Simulation summary

polar orthorhombic (Pca21) Hf0.5Zr0.5O2 with Ba on 6.25% of the cation sites and compensating vacancies on 3.12% of the O sites ((111) film at -2% biaxial strain, one quasi-random Hf15Zr15Ba2O62 cell, uniform polarization reversal with oxygen crossing the cation planes, through Pbcm) was studied in r²SCAN+rVV10 (remark: this method missed its lab check; real films switch at far lower fields), where its homogeneous-switching coercive field from the path's steepest slope, forward equals 15.1 MV/cm and its theoretical intrinsic coercivity from the steepest slope of the polarization-reversal path, backward equals 16.1 MV/cm.
antipolar orthorhombic (Pbca) ZrO₂ co-doped with 12.5 cat.% Sc and 6.25 cat.% Mo (fully relaxed, single Zr₂₆Sc₄Mo₂O₆₄ SQS) was studied in PBEsol (remark: not checked against measurements), where its energy referenced to the polar Pca21 structure equals -2.3 meV per formula unit.
B on C's site in 3C-SiC (space group F-43m) (net spin 1 μB at charge 0 and 0 μB at charge -1) was studied in HSE06 (remark: the carrier changes its orbital on the way; such barriers missed their lab check, and real ones can be far lower), where its classical electron trapping barrier from configuration-coordinate potential energy curves, defect charge 0 before capture equals 0.61 eV, its Marcus barrier for electron capture in charge state 0 equals 0.88 eV and its Marcus barrier for hole capture in charge state -1 equals 0.05 eV.
the reaction WH2Cp2* + O* → WH2(Cp)* + cyclo[CH(O)CHCHCHCH]* on W(110) was studied in r²SCAN+rVV10//rev-vdW-DF2 (remark: this method puts whole depositions too far uphill; an adsorbate's ring lies on the surface, and has nearly left its metal), where its reaction energy at infinite separation of the adsorbed species equals 1.15 eV.
Within HSE06, N on O's site near the interface of amorphous Al2O3 on amorphous In3GaZn2O8 (0.2 Å into the amorphous Al2O3 from interface 1, at a site bonded to 3 Al) (remark: one site in one model; not converged with the cell's size; this method missed its lab check) is found to have a trap energy E_T − E_V for the +2/+1 transition, with respect to the a-In₃GaZn₂O₈ valence band of 1.45 eV, a CTL (+2/+1) depth below the a-In₃GaZn₂O₈ CBM of 0.82 eV, a trap energy E_T − E_V for the +2/+1 transition, with respect to the a-Al₂O₃ valence band of 1.28 eV and a CTL (+2/+1) depth below the a-Al₂O₃ CBM of 4.15 eV.
SiH₃N(CH₃)₂* → N(CH₃)₂* + SiH₃* on Si-terminated CoSi₂(111) with 1.8 PF₃ nm⁻² preadsorbed (in-plane cell area 1.12 nm²) was studied in harmonic transition-state theory on rev-vdW-DF2 (remark: this method missed its lab check on clean surfaces' barriers; a lower path may have been missed; any barrier to entering the layer is left out; may be too fast, as any rise to the separated fragments isn't counted), where its log10 γ (reaction probability per gas-phase collision with the surface, no blocking by the layer, 300 °C) equals -2.1.
Within LAK on r²SCAN geometries, heavily doped SiGe (F-43m) with 3.12% substitution of Si by Cd ([Cd] = 7.3×10²⁰ cm⁻³) (ordered alloy supercell, periodic charge-neutral doping, pristine r2SCAN lattice constants, SOC not included) (remark: not checked against measurements; its carriers are neither clearly free nor bound; the valence band edge is ill-defined) is found to have a calculated mean energy of the minority-spin in-gap impurity band above the valence band maximum of 0.28 eV, a calculated minimum energy E_min of the impurity-derived minority-spin gap states (vs. VBM) of 0.12 eV, a calculated in-gap impurity band (IB) upper edge for minority spin (VBM = 0) of 0.52 eV, a minority-spin (↓) in-gap IB filling of 12 %, a Cd-projected weight of the in-gap impurity band (minority spin) of 15 % and a contribution of the atoms neighboring Cd to the minority-spin in-gap impurity band of 34 %.
the reaction AlH* → Al* + H* on Al/Cu-terminated θ-CuAl2(101) was studied in rev-vdW-DF2 (remark: this method missed its lab check), where its forward activation barrier from the adsorbed reactant equals 0.28 eV.
Within ωB97M(2) with measured sublimation enthalpies, the reaction 3 MoO2Br2(g) + 4 N2H4(g) → Mo(s) + 2 MoOBr3(g) + 4 H2(g) + 4 N2(g) + 4 H2O(g) (remark: the same calculation in ωB97M-V missed its lab check) is found to have a change in enthalpy on reaction, ΔH, at 298 K of -3.91 eV.
Within dielectric-dependent range-separated hybrid r²SCAN, Ga on In's site beside a vacancy of Se in free-standing monolayer InSe (remark: such values missed their lab check) is found to have a charge-state transition level (2+/+) referenced to the VBM of 0.59 eV, a charge-state transition level (2+/+) under the CBM of 2.59 eV, a defect level ε(+2/+1) with respect to the vacuum level of -6.36 eV, a charge-state transition level (+/0) referenced to the VBM of 0.94 eV, a charge-state transition level (+/0) under the CBM of 2.24 eV and a defect level ε(+1/0) with respect to the vacuum level of -6.01 eV.
The Ti_Hf-Al_Si associate in zircon-type hafnium silicate (minimum-energy configuration at every charge state) was studied in HSE06 (remark: not checked against measurements), where its relaxation volume ΔV_rel of the 0 charge state equals -1.6 Å3.
Within r2SCAN, an O atom (bonded to 3 In and 1 Ga; 2.88 Å from the defect) at interstitial H (charge -1; as a hydroxyl; nearest metals Ga at 2.5 Å, In at 2.6 Å, In at 2.7 Å, In at 3.0 Å and In at 3.2 Å) in amorphous indium gallium zinc oxide with an atomic ratio of In:Ga:Zn = 2:3:1 (remark: such values missed their lab check; a learned potential made the glass; it may ionize in a larger cell; metals trap two of the electrons, and in HSE06 such forms are almost never as stable as charge +1) is found to have a nuclear quadrupole coupling constant C_Q of ¹⁷O of -2.74 MHz and an asymmetry parameter of the nuclear quadrupole interaction of 0.40.